the gas-phase reaction WCl2(NH2)4 → WCl2(NH2)3 + NH2 / a collision-limit estimate on CCSD(T)//PBE0-D3(BJ) (remark: not checked against measurements) / log10 of the upper-bound first-order rate constant (s⁻¹) in the high-pressure limit at 200 °C -3.5 / log10 of the upper-bound first-order rate constant (s⁻¹) in the high-pressure limit at 300 °C 0.3 / log10 of the upper-bound first-order rate constant (s⁻¹) in the high-pressure limit at 400 °C 2.9
gas-phase reaction W(SiMe3)F5 → WF5 + SiMe3 / a collision-limit estimate on r2SCAN-D4//PBE0-D3(BJ) (remark: not checked against measurements) / log10 of the upper-bound first-order rate constant (s⁻¹) in the high-pressure limit at 200 °C -1.7 / log10 of the upper-bound first-order rate constant (s⁻¹) in the high-pressure limit at 300 °C 2.1 / log10 of the upper-bound first-order rate constant (s⁻¹) in the high-pressure limit at 400 °C 4.7
the gas-phase reaction Fe(CO)4(NCMe) → Fe(CO)3(NCMe) + CO, NCMe: acetonitrile / a collision-limit estimate on PBE0-D3(BJ) (remark: not checked against measurements; a ground state's spin is unsure) / log10 of the upper-bound first-order rate constant (s⁻¹) in the high-pressure limit at 200 °C 7.4 / log10 of the upper-bound first-order rate constant (s⁻¹) in the high-pressure limit at 300 °C 9.5 / log10 of the upper-bound first-order rate constant (s⁻¹) in the high-pressure limit at 400 °C 11.0
gas-phase reaction InCl2(NHiPr) → InCl2 + NHiPr / a collision-limit estimate on ωB97M-V//PBE0-D3(BJ) (remark: not checked against measurements) / log10 of the upper-bound first-order rate constant (s⁻¹) in the high-pressure limit at 200 °C -9.6 / log10 of the upper-bound first-order rate constant (s⁻¹) in the high-pressure limit at 300 °C -4.4 / log10 of the upper-bound first-order rate constant (s⁻¹) in the high-pressure limit at 400 °C -0.8
the gas-phase reaction MoCl4 → MoCl3 + Cl / a collision-limit estimate on ωB97M-V//PBE0-D3(BJ) (remark: not checked against measurements) / log10 of the upper-bound first-order rate constant (s⁻¹) in the high-pressure limit at 200 °C -18.4 / log10 of the upper-bound first-order rate constant (s⁻¹) in the high-pressure limit at 300 °C -12.2 / log10 of the upper-bound first-order rate constant (s⁻¹) in the high-pressure limit at 400 °C -7.9
the gas-phase reaction BMe2(SiCl3) → BMe2 + SiCl3 / a collision-limit estimate on PBE0-D3(BJ) (remark: not checked against measurements) / log10 of the upper-bound first-order rate constant (s⁻¹) in the high-pressure limit at 200 °C -20.8 / log10 of the upper-bound first-order rate constant (s⁻¹) in the high-pressure limit at 300 °C -13.9 / log10 of the upper-bound first-order rate constant (s⁻¹) in the high-pressure limit at 400 °C -9.0
gas-phase reaction SrH2 → SrH + H / a collision-limit estimate on PBE0-D3(BJ) (remark: not checked against measurements) / log10 of the upper-bound first-order rate constant (s⁻¹) in the high-pressure limit at 200 °C -9.2 / log10 of the upper-bound first-order rate constant (s⁻¹) in the high-pressure limit at 300 °C -4.9 / log10 of the upper-bound first-order rate constant (s⁻¹) in the high-pressure limit at 400 °C -1.9
gas-phase reaction SnCl2(NH2Me) → SnCl2 + MeNH2 / a collision-limit estimate on ωB97M(2)//PBE0-D3(BJ) (remark: not checked against measurements) / log10 of the upper-bound first-order rate constant (s⁻¹) in the high-pressure limit at 200 °C 6.2 / log10 of the upper-bound first-order rate constant (s⁻¹) in the high-pressure limit at 300 °C 8.2 / log10 of the upper-bound first-order rate constant (s⁻¹) in the high-pressure limit at 400 °C 9.6
gas-phase reaction Ti(OMe)3(OEt) → Ti(OMe)3 + OEt / a collision-limit estimate on r2SCAN-D4//PBE0-D3(BJ) (remark: not checked against measurements) / log10 of the upper-bound first-order rate constant (s⁻¹) in the high-pressure limit at 200 °C -22.0 / log10 of the upper-bound first-order rate constant (s⁻¹) in the high-pressure limit at 300 °C -14.4 / log10 of the upper-bound first-order rate constant (s⁻¹) in the high-pressure limit at 400 °C -9.0
gas-phase reaction GeMe3(NMe2) → GeMe3 + NMe2 / a collision-limit estimate on ωB97M(2)//PBE0-D3(BJ) (remark: not checked against measurements) / log10 of the upper-bound first-order rate constant (s⁻¹) in the high-pressure limit at 200 °C -16.3 / log10 of the upper-bound first-order rate constant (s⁻¹) in the high-pressure limit at 300 °C -10.1 / log10 of the upper-bound first-order rate constant (s⁻¹) in the high-pressure limit at 400 °C -5.7
gas-phase reaction Pt(CO)3(SMe2) → Pt(CO)3 + Me2S / a collision-limit estimate on ωB97M(2)//PBE0-D3(BJ) (remark: not checked against measurements) / log10 of the upper-bound first-order rate constant (s⁻¹) in the high-pressure limit at 200 °C 12.3
gas-phase reaction Zn(OMe)2 → Zn(OMe) + OMe / a collision-limit estimate on PBE0-D3(BJ) (remark: not checked against measurements) / log10 of the upper-bound first-order rate constant (s⁻¹) in the high-pressure limit at 200 °C -16.7 / log10 of the upper-bound first-order rate constant (s⁻¹) in the high-pressure limit at 300 °C -10.5 / log10 of the upper-bound first-order rate constant (s⁻¹) in the high-pressure limit at 400 °C -6.2